First-principles data

When tris(cyclopentadienyl)lanthanum adsorbed on a full inhibitor layer of (dimethylamino)trimethylsilane (bound by SiMe3(NMe2) + H* → SiC3H9* + C2H7N; 2.5 per nm²) on amorphous HfO2 with 6.7 OH/nm² (1.19 nm² cell) is calculated with transition-state theory on rev-vdW-DF2//r2SCAN+rVV10 (remark: not checked against measurements; one patch of a glass that a learned potential made; with estimated vibrations), the Arrhenius E_a for molecular desorption at 250 °C is 0.82 eV, the log10(k_des/s⁻¹) for molecular desorption at 150 °C is 7.7, the log10(k_des/s⁻¹) for molecular desorption at 250 °C is 9.6 and the log10(k_des/s⁻¹) for molecular desorption at 350 °C is 10.9. We ran transition-state theory on HSE06-D3(BJ)//r2SCAN+rVV10 (no better than guessing on published processes) on the initial uptake of Si2H6 with no inhibitor on clean Si(100)-p(2×2) with buckled dimers vs. amorphous HfO2 with 6.7 OH/nm² (precursor at 10 Pa) (remark: r2SCAN+rVV10 missed its lab check on sticking probabilities; first steps on ideal surfaces, not a film's selectivity; one patch of a glass that a learned potential made; this approach missed its lab check on selectivity) and found that its log10[r_uptake(bare Si)/r_uptake(HfO2)] at 400 °C is 4.1. We ran transition-state theory on optB88-vdW//r2SCAN+rVV10 on the reaction O-H* + HfCl4 → O-HfCl3* + HCl at a full inhibitor layer of pyridine (bound by pyridine → C5H4N* + H*; 2.0 per nm²), less one molecule per cell, on amorphous MoO3 with 4.1 OH/nm² (model of the native oxide on Mo) (1.46 nm² cell, gas at 10 Pa) (remark: not checked against measurements; a structure isn't fully relaxed; one patch of a glass that a learned potential made; with estimated vibrations) and found that its Arrhenius activation energy for desorption of the gaseous product at 250 °C is 0.51 eV and its log10 of the desorption rate constant of the gaseous product in s⁻¹ at 250 °C is 10.7. We ran transition-state theory on HSE06-D3(BJ)//r2SCAN+rVV10 on the reaction O-H* + MoO2(acac)2 → O-MoO2(acac)* + Hacac (MoO2(acac)2 = bis(acetylacetonato)dioxomolybdenum) on hydroxylated monoclinic ZrO2(-111), with 4.5 bridging OH per nm² (1.33 nm² cell, gas at 10 Pa) (remark: not checked against measurements; with estimated vibrations) and found that its Arrhenius activation energy for desorption of the gaseous product at 250 °C is 0.82 eV and its log10 of the desorption rate constant of the gaseous product in s⁻¹ at 250 °C is 9.2. We ran transition-state theory on optB88-vdW//r2SCAN+rVV10 on the reaction O-[C3H9Si]* + Ru(EtCp)2 → O-Ru(EtCp)* + [C3H9Si]EtCp (Ru(EtCp)2 = bis(ethylcyclopentadienyl)ruthenium) at a full inhibitor layer of (dimethylamino)trimethylsilane (bound by SiMe3(NMe2) + H* → SiC3H9* + C2H7N; 2.8 per nm²), less one molecule per cell, on hydroxylated wurtzite ZnO(0001), with 5.6 bridging OH per nm² (1.44 nm² cell, gas at 10 Pa) (remark: not checked against measurements; from a constrained structure, not a true saddle; the final products' energy is unknown; the polar slab has an unscreened field; with estimated vibrations) and found that its common logarithm of the net per-site reaction rate in s⁻¹ at 150 °C, competition from other reactions ignored is -45.4, its common logarithm of the net per-site reaction rate in s⁻¹ at 250 °C, competition from other reactions ignored is -37.0 and its common logarithm of the net per-site reaction rate in s⁻¹ at 350 °C, competition from other reactions ignored is -31.2. When the reaction Hf(NMe2)4 → Hf(NMe2)3* + NMe2* (Hf(NMe2)4 = tetrakis(dimethylamido)hafnium) on hydroxylated hexagonal La2O3(0001) (10.0 OH/nm²) (1.20 nm² cell) is calculated with optB88-vdW//r2SCAN+rVV10 (remark: r2SCAN+rVV10 missed its lab check on barriers; a lower path may exist; includes a rearrangement of the surface; the slab has a lower form; the surface has many forms, and lower ones may exist), the energy barrier with respect to the adsorbed state is 1.17 eV. We ran optB88-vdW//r2SCAN+rVV10 on the reaction [C6H5N]H* + Hf(NMe2)4 → [C6H5N]Hf(NMe2)3* + HNMe2 (Hf(NMe2)4 = tetrakis(dimethylamido)hafnium) at a full inhibitor layer of aniline (bound by aniline → C6H6N* + H*; 2.7 per nm²) on bare NiSi(010), in the setting Pnma, whose b is the shortest axis (1.13 nm² cell) (remark: not checked against measurements; other bonds change too; the slab has a lower form) and found that its E(adsorbed products) − E(separated reactants) is -0.90 eV and its reaction energy from the separated reactants to the separated products is -0.02 eV. When the reaction Ru(EtCp)2 → C14H17Ru* + H* (by C-H scission; Ru(EtCp)2 = bis(ethylcyclopentadienyl)ruthenium) at a full inhibitor layer of (dimethylamino)dimethyl(3,3,3-trifluoropropyl)silane (bound by SiMe2(C2H4CF3)(NMe2) → SiC7H15NF3* + ½ H2; 1.9 per nm²), less one molecule per cell, on bare (0001) face of ruthenium (1.57 nm² cell, gas at 10 Pa) is calculated with transition-state theory on optB88-vdW//r2SCAN+rVV10 (remark: not checked against measurements; an unconfirmed saddle; assumes that the H is carried off; with estimated vibrations), the common logarithm of the net per-site reaction rate in s⁻¹ at 150 °C, competition from other reactions ignored is 4.1, the common logarithm of the net per-site reaction rate in s⁻¹ at 250 °C, competition from other reactions ignored is 4.1 and the common logarithm of the net per-site reaction rate in s⁻¹ at 350 °C, competition from other reactions ignored is 4.1. We ran transition-state theory on rev-vdW-DF2//r2SCAN+rVV10 on Mo(CO)6 adsorbed on a full inhibitor layer of thiophene (bound by thiophene → C4H3S* + ½ H2; 3.9 per nm²) on bare TiN(100) surface (1.78 nm² cell, gas at 10 Pa) (remark: not checked against measurements; its electronic state is in doubt; with estimated vibrations) and found that its base-10 logarithm of the equilibrium fractional coverage of the intact adsorbate at 250 °C, without reactions is -9.7. When the reaction C6H6N* + H2 → aniline + H* at a full inhibitor layer of aniline (bound by aniline → C6H6N* + H*; 4.5 per nm²) on pristine C54-TiSi2(001) (1.57 nm² cell, gas at 10 Pa) is calculated with transition-state theory on r2SCAN+rVV10 (remark: this method missed its lab check on layers' densities and losses; other bonds change too; the slab has a lower form), the log10 of the rate constant of the reverse reaction in s⁻¹ at 250 °C is 3.2, the Arrhenius activation energy for desorption of the gaseous product at 250 °C is 1.62 eV, the log10 of the pre-exponential of the product desorption step in s⁻¹ at 250 °C is 18.1 and the log10 of the desorption rate constant of the gaseous product in s⁻¹ at 250 °C is 2.5. When the reaction Mo(PhEt)* + H2 → Mo(H2)* + PhEt on amorphous WO3 with 4.1 OH per nm² (a model of tungsten's native oxide), carrying the product of Mo(PhEt)2 → Mo(PhEt)* + PhEt (1.46 nm² cell, gas at 10 Pa) is calculated with transition-state theory on HSE06-D3(BJ)//r2SCAN+rVV10 (remark: not checked against measurements; a lower path may exist; from a constrained structure, not a true saddle; one patch of a glass that a learned potential made; the precursor's own reaction is doubtful; with estimated vibrations), the common logarithm of the net per-site reaction rate in s⁻¹ at 150 °C, competition from other reactions ignored is -11.5, the common logarithm of the net per-site reaction rate in s⁻¹ at 250 °C, competition from other reactions ignored is -8.5, the common logarithm of the net per-site reaction rate in s⁻¹ at 350 °C, competition from other reactions ignored is -6.5 and the common logarithm of the net per-site reaction rate in s⁻¹ at 450 °C, competition from other reactions ignored is -5.0. When bis(cyclopentadienyl)dimethylhafnium adsorbed on a full inhibitor layer of acetylacetone (enol) (bound by Hacac → C5H7O2* + ½ H2; 2.7 per nm²), less one molecule per cell, on bare (111) face of copper (1.48 nm² cell, gas at 10 Pa) is calculated with transition-state theory on r2SCAN+rVV10 (remark: not checked against measurements; with estimated vibrations), the base-10 logarithm of the equilibrium fractional coverage of the intact adsorbate at 250 °C, without reactions is -4.9. We ran transition-state theory on rev-vdW-DF2//r2SCAN+rVV10 (no better than guessing on published processes) on the initial uptake of MoF6 with no inhibitor on Ru(0001), with a full layer of H in fcc hollows versus amorphous Si3N4 with 4.3 NH2 and 4.3 NH per nm² (precursor at 10 Pa) (remark: this method missed its lab check on sticking probabilities; first steps on ideal surfaces, not a film's selectivity; one patch of a glass that a learned potential made; the limits are for a further step that takes 1 s or no time; the slab has a lower form; this approach missed its lab check on selectivity; uptake on H-covered Ru may be too low) and found that its lower bound on log10 of the H/Ru-to-Si3N4 uptake rate ratio (250 °C) is -24.8, its lower bound on log10 of the H/Ru-to-Si3N4 uptake rate ratio (400 °C) is -21.3, its lower bound on log10 of the H/Ru-to-Si3N4 uptake rate ratio (550 °C) is -19.0, its upper limit of the decimal logarithm of the uptake rate on Ru covered with H relative to that on Si3N4 at 250 °C is -12.4, its upper limit of the decimal logarithm of the uptake rate on Ru covered with H relative to that on Si3N4 at 400 °C is -8.8 and its upper limit of the decimal logarithm of the uptake rate on Ru covered with H relative to that on Si3N4 at 550 °C is -6.5. We ran rev-vdW-DF2//r2SCAN+rVV10 on the reaction O-H* + MoO2(acac)2 → O-MoO2(acac)* + Hacac (MoO2(acac)2 = bis(acetylacetonato)dioxomolybdenum) at a full inhibitor layer of (dimethylamino)trimethylsilane (bound by SiMe3(NMe2) + H* → SiC3H9* + C2H7N; 2.7 per nm²), less one molecule per cell, on amorphous Al2O3 with 7.2 OH/nm² (1.11 nm² cell) (remark: not checked against measurements; one patch of a glass that a learned potential made; the slab has a lower form) and found that its transition-state energy relative to the separated reactants is -0.40 eV, its E(adsorbed products) − E(separated reactants) is -1.48 eV and its reaction energy from the separated reactants to the separated products is -0.74 eV. We ran rev-vdW-DF2//r2SCAN+rVV10 on the reaction MoOCl(μ-O)* + H2 → MoHCl(OH)(μ-O)* on Si(100)-(2×1), with one H on each dimer atom, carrying the product of Si-H* + MoO2Cl2 → Si-MoO2Cl* + HCl (with one of its O inserted into a bond of the surface) (1.18 nm² cell) (remark: not checked against measurements; a structure isn't fully relaxed; the path runs on past a lower product; the path was followed in a higher electronic state; the precursor's own reaction is doubtful) and found that its E(adsorbed products) − E(separated reactants) is 0.09 eV. When the reaction SiMe2(tBu)(NMe2) → C8H20NSi* + H* (by C-H scission; SiMe2(tBu)(NMe2) = (tert-butyl)(dimethylamino)dimethylsilane) on bare (110) face of tungsten (1.13 nm² cell) is calculated with r2SCAN+rVV10, the C–H separation at the saddle point for the bond that breaks is 1.37 Å, the lower bound on the magnitude of the imaginary vibrational frequency at the transition state is 900 cm-1 and the zero-point vibrational energy (ZPVE) correction to the transition-state energy vs separated reactants is -0.12 eV.